Calculated properties

InGa3P2Sb2 (space group Cmm2, no. 35) (P1 order) was studied in PET-OMat-S (machine-learned potential), where its energy relative to the Cmm2 order equals -0.297 meV/atom.
Within PET-OMAD-S (machine-learned potential), Ga2In2P3As (space group Cc) is found to have an energy relative to the Cmm2 order of 5.972 meV/atom.
Cu3VSe2Te2 (space group I-4m2, no. 119) was studied in PBEsol0 (remark: doubtful: it includes the strain energy of another functional's geometry), where its energy relative to the Cmm2 order equals 5.437 meV/atom.
Within LDA, In2Ga2PAs3 (space group Cc, no. 9) (P1 order with 58% unlike pairs) (remark: doubtful: it includes the strain energy of another functional's geometry) is found to have an energy relative to the Cmm2 order of 4.635 meV/atom.